Crystal; Space group; Case; Theory; Remark; Result
CuAl2 (copper dialuminide); I4/mcm, tetragonal; Cl at a vacancy trap on the Cu sublattice, Cl next to 4 Al and 2 Cu, one Al atom moved from its own site to a site of Cu, including the vacancy's formation, Cl taken from Cl2 gas, removed Cu referred to the pure element; RPBE on rescaled r²SCAN geometries; not checked against measurements; "solution energy (without zero-point energy) 1.69 eV; solution energy (with zero-point energy from r2SCAN) 1.71 eV"
amorphous SiO2 network averaging 1/6 OH group per Si atom (model stoichiometry Si36O75H6); -; one triplet O2 molecule, at one cell's lowest site, centred 3.07 Å from the nearest atom of the undisturbed glass, closest contact O to H 2.84 Å; PBE0-D3(BJ) on r²SCAN+rVV10 geometries; "not checked against measurements; the glass is a bond-switching model; the search can miss sites where the gas takes an electron or reacts"; solution energy (from the free gas, negative if bound) -0.20 eV
RuAl (ruthenium aluminide); Pm-3m, cubic; C at a vacancy trap on the Ru sublattice, C next to 2 Al and 3 Ru, including the vacancy's formation, C taken from CH4 with release of H2, removed Ru referred to the pure element; RPBE on rescaled r²SCAN geometries; "not checked against measurements; a site further from the vacancy may bind it more"; "solution energy (without zero-point energy) 4.22 eV; solution energy (with zero-point energy from r2SCAN) 3.70 eV"
Cu; Fm-3m; C trapped at a vacancy, C next to 5 Cu, including the vacancy's formation, C taken from CH4 with release of H2; RPBE on rescaled r²SCAN geometries; not checked against measurements; "solution energy (without zero-point energy) 4.91 eV; solution energy (with zero-point energy from r2SCAN) 4.35 eV"